Computed values

Tl2NaKSi2 in P4mm; PBEsol; formation energy: 0.17 eV per atom
Cu2ZnBr4 in P-42m; PBEsol+D3(BJ)-ATM (remark: without LO-TO splitting); highest zone-center phonon: 218 cm⁻¹
AuRb2Br in R-3m; PBEsol; bulk modulus: 12 GPa
Zn3MgHg2S6 in Cm, +2.25% shear strain between [001] and [010]; PBEsol; calculated band gap: 0.78 eV
Sn3ZnPb2S6 in C2/m; PBEsol; elastic Debye temperature: 207.7 K
Au2BeGeO4 in I-4; HSE06 (remark: doubtful); calculated band gap: 0.49 eV
Ag4Zn2Si2Se3S5 in P1, +4.5% uniaxial strain along [100]; r2SCAN; lattice constant a: 6.795 Å; lattice constant b: 6.648 Å; lattice constant c: 7.930 Å; density: 4.708 g/cm³; mean distance to the nearest neighbour: 2.302 Å; shortest distance from Ag to its first shell of neighbours: 2.543 Å
LaBS3 in C2/m; r2SCAN+D3(BJ)-ATM+SOC; electron effective mass: 0.78 electron masses
wurtzite Si0.5Ge0.5, +2.4% biaxial strain in the (0001) plane; PBEsol; calculated band gap: 0.00 eV; vs lab value: Si0.5Ge0.5 (alloy, amorphous): optical gap = 1.45 eV (film, hydrogenated a-Si,Ge:H, about 50 at.% Ge, glow discharge, Tauc plot)
K3H2F in P-3m1; PET-MAD-S 1.6 (machine-learned potential); volume: 20.9 Å³ per atom
BaSbAsO6 in P312, at 4 GPa; LDA; calculated smallest direct gap: 3.639 eV
AlIn2Y2N5 in R-3m, +3% shear strain between [0001] and [11-20]; HSE06; calculated smallest direct gap: 2.606 eV
CdSn4Se5 in I4/m; PBEsol; lattice constant a: 9.299 Å; lattice constant c: 5.928 Å; density: 6.362 g/cm³; mean distance to the nearest neighbour: 2.873 Å
Ag2Ba2S2Se in C2/m; r2SCAN; mean distance from Ba to its 9 nearest neighbours: 3.368 Å
GeO2 in Cc; MACE-MPA-0+D3(BJ) (machine-learned potential); formation energy: -1.80 eV per atom; vs lab value: GeO2 (phase not stated): formation enthalpy = -538 kJ/mol (298 K)
BiAuSr2O6 in C2/m, -0.8% biaxial strain in the (010) plane; r2SCAN; lattice constant a: 11.27 Å; lattice constant b: 5.630 Å; lattice constant c: 5.113 Å; density: 7.493 g/cm³; mean distance to the nearest neighbour: 2.090 Å; shortest distance from Bi to its first shell of neighbours: 2.036 Å